Calculated properties

PET-OMat-S (machine-learned potential) run on tetragonal C2GeSi2Sn [No. 119] finished: C44 = 96.75 GPa, isotropic Poisson ratio (VRH) = 0.237, HV (empirical estimate) = 10.84 GPa, vL (polycrystal) = 6.593 km/s, isotropic aggregate VS = 3.870 km/s, elastic Debye temperature θD = 510.3 K
PET-OMAD-S (machine-learned potential) run on Zn4SeTe3 [R3m] finished: C44 = 20.57 GPa, isotropic Poisson ratio (VRH) = 0.298, vL (polycrystal) = 3.831 km/s, isotropic aggregate VS = 2.055 km/s, elastic Debye temperature θD = 228.9 K
DFT-PBEsol run on rhombohedral AlAs4BGa2 [No. 160] finished: C44 = 42.00 GPa, isotropic Poisson ratio (VRH) = 0.254, HV (empirical estimate) = 7.014 GPa, vL (polycrystal) = 5.384 km/s, isotropic aggregate VS = 3.094 km/s, elastic Debye temperature θD = 374.4 K
DFT-PBEsol run on cubic AsCu2 [No. 225] finished: C44 = 35.99 GPa, isotropic Poisson ratio (VRH) = 0.394, vL (polycrystal) = 4.460 km/s, isotropic aggregate VS = 1.862 km/s, elastic Debye temperature θD = 255.0 K
MACE-MPA-0 (machine-learned potential) run on rhombohedral AgCa2Co3 [No. 166] finished: C44 = 31.72 GPa, isotropic Poisson ratio (VRH) = 0.303, vL (polycrystal) = 4.519 km/s, isotropic aggregate VS = 2.400 km/s, elastic Debye temperature θD = 308.6 K
PET-OMat-S (machine-learned potential) run on In2GaBi3 [I-4m2] finished: C44 = 20.63 GPa, isotropic Poisson ratio (VRH) = 0.300, vL (polycrystal) = 2.793 km/s, isotropic aggregate VS = 1.492 km/s, elastic Debye temperature θD = 147.3 K
PET-OMat-S (machine-learned potential) run on tetragonal AgAu3Zr2 [No. 99] finished: C44 = 49.03 GPa, isotropic Poisson ratio (VRH) = 0.376
PET-MAD-S 1.6 (machine-learned potential) run on trigonal CGaNbZr [No. 164] finished: C44 = 119.3 GPa, isotropic Poisson ratio (VRH) = 0.233, vL (polycrystal) = 6.371 km/s, isotropic aggregate VS = 3.761 km/s, elastic Debye temperature θD = 495.8 K
MACE-MPA-0 (machine-learned potential) run on RhAg4 [I4/m] finished: C44 = 53.67 GPa, ω_max(Γ) of the simulation cell = 152.7 1/cm, isotropic Poisson ratio (VRH) = 0.340, vL (polycrystal) = 3.816 km/s, isotropic aggregate VS = 1.880 km/s, elastic Debye temperature θD = 243.8 K
PET-OMat-S (machine-learned potential) run on tetragonal Al2BiSbSc2 [No. 107] finished: C44 = 7.71 GPa, isotropic Poisson ratio (VRH) = 0.371, vL (polycrystal) = 3.766 km/s, isotropic aggregate VS = 1.706 km/s, elastic Debye temperature θD = 202.1 K
PET-OMat-S (machine-learned potential) run on hexagonal As2TaZr [No. 187] finished: C44 = 113.2 GPa, isotropic Poisson ratio (VRH) = 0.312, vL (polycrystal) = 4.817 km/s, isotropic aggregate VS = 2.516 km/s, elastic Debye temperature θD = 311.9 K
DFT-PBEsol run on In7P2AsSb4 [R3m] finished: C44 = 20.23 GPa, isotropic Poisson ratio (VRH) = 0.304, HV (empirical estimate) = 3.316 GPa, vL (polycrystal) = 3.778 km/s, isotropic aggregate VS = 2.004 km/s, elastic Debye temperature θD = 212.3 K
N12 run on trigonal BaLi2Sb2Sr [No. 164] finished: C44 = 28.90 GPa, isotropic Poisson ratio (VRH) = 0.191, vL (polycrystal) = 3.731 km/s, isotropic aggregate VS = 2.305 km/s, elastic Debye temperature θD = 247.4 K
PET-OMat-S (machine-learned potential) run on SrPH [R3m] finished: C44 = 28.52 GPa, isotropic Poisson ratio (VRH) = 0.251, vL (polycrystal) = 4.460 km/s, isotropic aggregate VS = 2.571 km/s, elastic Debye temperature θD = 307.9 K
PET-OMat-S (machine-learned potential) run on WPt4 [I4/m] finished: C44 = 135.4 GPa, ω_max(Γ) of the simulation cell = 167.4 1/cm, isotropic Poisson ratio (VRH) = 0.336, vL (polycrystal) = 4.350 km/s, isotropic aggregate VS = 2.162 km/s, elastic Debye temperature θD = 289.6 K
PET-OMat-S (machine-learned potential) run on Ir2CoNi [I-4m2] finished: C44 = 159.5 GPa, isotropic Poisson ratio (VRH) = 0.274, vL (polycrystal) = 4.977 km/s, isotropic aggregate VS = 2.775 km/s, elastic Debye temperature θD = 394.9 K